Task: estimate the r2SCAN meta-GGA result for HgBe4S5 (I-4m2) (under uniaxial strain of -3% in the [110] direction, other dimensions fixed) (remark: without LO-TO splitting).
Answer: ω_max(Γ) 660 cm-1